Simulation summary

Q: What does r²SCAN+rVV10 give for a surface O atom (bonded to Hf, and to Cl of the adsorbate; 0.6 Å above the adsorbate-free surface's top heavy atom) beside reacted ClF3 (split into ClF (on O) and 2 × F (on Hf)) on bare, unpassivated (001) surface of the monoclinic polymorph of HfO2 (adsorption density 0.95 nm⁻²) (remark: the surface is metastable, as it has a lower form; other products may be lower)?
A: The bond distance R(O–Hf) is 2.15 Å and the O(surface)-Cl(adsorbate) bond distance is 1.55 Å.